First-principles data

Calculations on Pt4Ni3CaO12 (Im-3) with r2SCAN yield a computed band gap on the k-point mesh, which may exceed the true gap (0 if below 0.1 eV) of 0.34 eV. With r2SCAN, we obtain for InMn2Mo4O17 (P-3m1) a computed band gap on the k-point mesh, which may exceed the true gap (0 if below 0.1 eV) of 0.00 eV. With r2SCAN, we obtain for GaNiSr2F9 (P2_1) a computed band gap on the k-point mesh, which may exceed the true gap (0 if below 0.1 eV) of 3.26 eV. Calculations on Rb2VF5 (Cmcm) with r2SCAN yield a computed band gap on the k-point mesh, which may exceed the true gap (0 if below 0.1 eV) of 1.14 eV. Calculations on Cr2In2O7 (R-3m) with r2SCAN yield a computed band gap on the k-point mesh, which may exceed the true gap (0 if below 0.1 eV) of 0.00 eV. With r2SCAN, we obtain for Ba5CoCr4O14 (P-3m1) a computed band gap on the k-point mesh, which may exceed the true gap (0 if below 0.1 eV) of 0.00 eV. With PBE, we obtain for RuFe2BC (Pnnm) a computed band gap on the k-point mesh, which may exceed the true gap (0 if below 0.1 eV) of 0.00 eV. With r2SCAN, we obtain for MnV2O6 (C2/c) a computed band gap on the k-point mesh, which may exceed the true gap (0 if below 0.1 eV) of 1.44 eV.